Simulation summary

r2SCAN ΔSCF on r2SCAN+rVV10 geometries run on pristine Pd(111), N atom (in C6H14NSi; bonded to 2 C and Si) of reacted SiH3(NiPr2) (split into C6H14NSi (on Pd) and 3 × H (on Pd)), adsorbate coverage of 0.95 per nm² (remark: not checked against measurements; other products may be lower) finished: core-level N 1s binding-energy shift (relative to N bonded to 2 C and Si in gaseous SiH3(NiPr2), after adding the adsorbate-free surface's work function) = -0.39 eV, initial-state part of the N 1s shift (relative to N bonded to 2 C and Si in gaseous SiH3(NiPr2), after adding the adsorbate-free surface's work function) = 1.92 eV, final-state (screening) part of the N 1s shift (relative to N bonded to 2 C and Si in gaseous SiH3(NiPr2), after adding the adsorbate-free surface's work function) = -2.31 eV
r2SCAN meta-GGA run on Pb₂ZrTiO₆ (R3m, no. 160), substitutional erbium on the lead site, 3a site, CN = 9 (O), d_avg = 2.77 Å finished: Bader charge of the Er atom (defect charge +1) = 2.22 e
LAK on r2SCAN geometries run on F-43m BAs with [Te_As] = 2.3×10²¹ cm⁻³ (6.25% of As sites), periodically repeated neutral dopants, lattice constants fixed at the undoped r2SCAN values, no SOC (remark: not checked against measurements) finished: number of free electrons per dopant = 1
PBE0-D3(BJ)/SMD//B3LYP-D4 with no outer waters run on aqueous conversion of [Cu(C6H12NO4)(H2O)2]⁺ (distorted octahedral, doublet, ligand bound by 2 alcohol OH, 1 amine N and 1 carboxyl O, protonated at coordinated alcohol O ×2) to [Cu(C6H12NO4)(H2O)]⁺ (square pyramidal, doublet, ligand bound by 2 alcohol OH, 1 amine N and 1 carboxyl O, protonated at coordinated alcohol O ×2), balanced by liquid water; ligand, in any protonation state: bicinate (remark: not checked against measurements) finished: standard Gibbs energy change at 25 °C = -1.5 kJ/mol
r2SCAN meta-GGA run on In-Ga-Zn oxide (amorphous, 2:1:2 metal atomic ratio), O atom (bonded to 3 In and 1 Zn; 3.72 Å from the defect) at an O vacancy holding one H (charge +1; as H on metal; the missing O was bonded to 3 In and 1 Zn; nearest metals In at 1.8 Å, Zn at 2.0 Å, In at 2.2 Å, Ga at 3.5 Å and Zn at 3.7 Å) (remark: not checked against measurements; a learned potential made the glass; includes a lasting rearrangement of the glass; without the cell's charged background, about 0.2 eV higher per unit of positive charge; with the core hole its sign may differ) finished: initial-state O 1s binding-energy shift (relative to its element's mean in the defect-free film) = 0.27 eV, initial-state O 1s binding-energy shift (relative to the same atom without the defect) = 0.18 eV
r2SCAN+rVV10 run on Si(100)-(2×1), with one OH and one H on each dimer, and every OH on the same side of the row, C atom (in a molecule with no bond to the surface; bonded to N and 2 C; C-N 1.37 Å, C-C 1.40 to 1.41 Å) of intact adsorbed benzotriazole, coverage 0.85 per nm² (remark: the surface is metastable, as it has a lower form) finished: height above the adsorbate-free surface's top heavy atom = 2.2 Å
r2SCAN+rVV10 run on short-circuited capacitor of tetragonal P4mm KNbO₃(001) with Ni-terminated NiAl(001) electrodes, 16 cation planes thick, ending in NbO₂ below and KO above, CsCl-type NiAl strained to fit the film, abrupt single-domain model (remark: not checked against measurements) finished: lower principal strain of the electrode to fit the film (positive if tensile) = -1.7 %, higher principal strain of the electrode to fit the film (positive if tensile) = -1.7 %
LC-ωPBE-D3(BJ)/SMD//B3LYP-D4 with no outer waters run on aqueous conversion of [Hf(C6H6NO6)(OH)(H2O)3] (dodecahedral, singlet, ligand bound by 1 amine N and 3 carboxyl O) to [Hf(C6H6NO6)(OH)(H2O)] (octahedral, singlet, ligand bound by 1 amine N and 3 carboxyl O), balanced by liquid water; ligand, in any protonation state: nitrilotriacetate (remark: not checked against measurements) finished: standard Gibbs energy change at 25 °C = 8.5 kJ/mol
r2SCAN molecular dynamics run on initially bare Cu(111), then modified (added N: 18.2 per nm²), recoil ejection of N from the surface, kick along the outward normal to the N atom, which has 4 N-Cu bonds to the surface and is outermost, 0.66 nm² cell at 0 K, one trajectory after a recoil of 6.513 eV finished: gain in potential energy (at 5.82 fs) = 0.96 eV, gain in potential energy (at 12.54 fs) = 2.95 eV, gain in potential energy (at 19.73 fs) = 4.38 eV, gain in potential energy (at 31.34 fs) = 5.07 eV, gain in potential energy (at 45.14 fs) = 5.30 eV, gain in potential energy (at 60.3 fs) = 5.44 eV
rev-vdW-DF2 run on solid Fe(C14H16) (C14H16 has SMILES CC(CCc1ccc[cH-]1)c1ccc[cH-]1), molecular crystal, space group P21/c, Z = 4 in the primitive cell (remark: this method missed its lab check on differences between like compounds; this functional's sublimation energies depend on the pseudopotentials) finished: static sublimation energy (no vibrations) = 99.9 kJ/mol, sublimation enthalpy at 298 K = 94.2 kJ/mol, energy to separate the crystal into unrelaxed molecules = 100.8 kJ/mol, energy change of a free molecule on relaxing from its shape in the crystal = -0.9 kJ/mol
rev-vdW-DF2 run on the reaction Ni(CO)4* → Ni(CO)3* + CO* on Al/Ni-terminated NiAl(110) precovered with 4.3 CO per nm², 0.94 nm² cell (remark: this method missed its lab check on clean surfaces' barriers; any barrier to entering the layer is left out) finished: energy of the transition state relative to the gas-phase reactant = -1.40 eV
G₀W₀@r2SCAN + r2SCAN relaxation energies run on beta-Ga2O3 (C2/m), interstitial Cl (remark: a lower state may be missing; an unsure finite-size correction; the carriers may be the host's own; a charge may not be stable; the host's gap may be too narrow; not converged with the cell's size; not checked against measurements) finished: transition level above valence band (+3/+2) = 0.73 eV
binary-encounter-Bethe (BEB) theory on G0W0 levels//ωB97X-D3(BJ) run on gaseous Ca(allyl)2, name: bis(allyl)calcium (remark: not checked against measurements) finished: electron energy at the peak of the ionization cross section = 65 eV
r2SCAN with HSE06 band edges run on HfZrO₄ (P2₁, no. 4), substitutional potassium on the hafnium site, ordered alloy, at the chemical-potential limit that minimizes the defect formation energy, μ_K = -2.19 eV and μ_Hf = -9.21 eV referenced to the elements (remark: not checked against measurements) finished: formation energy with Fermi level at valence band top (charge +3) = 3.88 eV, formation energy with Fermi level at valence band top (charge +2) = 3.76 eV, formation energy with Fermi level at valence band top (charge +1) = 4.58 eV, formation energy with Fermi level at valence band top (charge 0) = 5.76 eV, formation energy with Fermi level at valence band top (charge -1) = 6.83 eV, formation energy with Fermi level at valence band top (charge -3) = 9.93 eV
r2SCAN meta-GGA run on VN (P-6m2, no. 187), yttrium diffusion via vacancies, replacing vanadium, with a vanadium-site vacancy as its partner (remark: a structure wasn't relaxed in its final electronic state) finished: Bader charge of Y (in the lowest state) = 1.74 e, magnetic moment of Y (in the lowest state) = 0.08 μB, relaxation volume (in the lowest state) = 9.0 Å³, shortest Y-N distance (in the lowest state) = 2.15 Å
harmonic transition-state theory on optB88-vdW//rev-vdW-DF2 run on reaction Ir(CH2CHCHCH2)(Cp)* → Ir(CH2CHCHCH2)* + (Cp)* on Ir(111) precovered with 5.6 CO per nm², A = 1.61 nm² (remark: the same calculation in rev-vdW-DF2 missed its lab check on clean surfaces' barriers; any barrier to entering the layer is left out; the saddle is mainly another motion than the bond's breaking; may be too fast, as any rise to the separated fragments isn't counted) finished: log10 of the reaction probability per collision from the gas (300 °C, if the layer doesn't block it) = -5.3
HISS run on Si vacancy near the nitrided SiO₂/4H-SiC interfaces on both polar faces, 5.8 Å into the 4H-SiC from interface 1, the Si face, (0001), of 4H-SiC against nitrided SiO2, at a site bonded to 4 C (remark: one site in one model; the same calculation in HSE06 missed its lab check) finished: effective correlation energy U (charge -2) = 1.04 eV
optB86b-vdW on r2SCAN geometries run on Ni₂Si (Pnma, no. 62), magnesium diffusion via vacancies, at a Ni lattice site with a paired Ni vacancy, cell axes ordered b < a < c (remark: the same calculation in r2SCAN missed its lab check) finished: activation energy of diffusion at a fixed vacancy concentration = 1.21 eV
rev-vdW-DF2 run on CH₃N(CH)CH₃* on Al/Ru-terminated RuAl(110) (remark: this method missed its lab check) finished: formation energy (against CH4(g), NH3(g) and H2(g)) = 2.23 eV
r2SCAN meta-GGA run on PtAl2 (Fm-3m), P trapped at a vacancy of Al, P next to 4 Pt and 6 Al, including the vacancy's formation, P taken from PH3 with release of H2, removed Al referred to the pure element (remark: not checked against measurements) finished: solution energy (without zero-point energy) = 0.90 eV, solution energy (with zero-point energy) = 0.70 eV
r2SCAN-D4//ωB97X-D3(BJ) run on gas-phase dissociative electron attachment e⁻ + SbMe2(OSiMe3) → SbMe(OSiMe3)⁻ + CH3 (remark: not checked against measurements) finished: thermochemical threshold energy at 0 K = 1.28 eV
rev-vdW-DF2 run on a-InGaZnO₄ terminated by OH at an areal density of 6.9 nm⁻², band of the O-H stretch of hydrogen-bonded OH bonded to Ga and In (one mode per cell) at the reacting site before the step O-H* + O-SiMe2(NMe2)* → (O)2SiMe2* + HNMe2 (earlier: SiMe2(NMe2)2 binds at O-H and loses NMe2 as HNMe2), simulation cell of 1.2 nm² (remark: not checked against measurements; one small patch, and a learned potential made the glass) finished: infrared intensity (per cell, field normal to the surface) = 780 km/mol
harmonic transition-state theory on rev-vdW-DF2 run on the reaction MoN(CO)3* → Mo(CO)3* + N* on Mo/N-terminated β-Mo2N(001) (remark: this method missed its lab check on barriers; a ligand is bound by another atom than usual) finished: log10 of the backward rate constant in s⁻¹ (300 °C, per site at unit coverages) = 7.5
rev-vdW-DF2 run on hydroxylated monoclinic ZrO2(001), with 7.5 bridging OH per nm², band of the O-H stretch of OH bonded to two Zr (one mode per cell) at the reacting site after the step O-H* + MoO2Cl2 → O-MoO2Cl* + HCl, 1.1 nm² cell (remark: not checked against measurements; the product may have lower forms) finished: infrared intensity (per cell, field normal to the surface) = 28 km/mol